DFT results

## wurtzite AlN in P63mc, N on Al's site, charge +1, spin 1/2, about Cs symmetry, nucleus: N with 3 N at 1.44 to 1.45 Å, part of the defect and with the most spin
r²SCAN on HSE06 geometries results
e²Qq/h (¹⁴N): -5.05 MHz
local spin population from Voronoi analysis: 0.515 electrons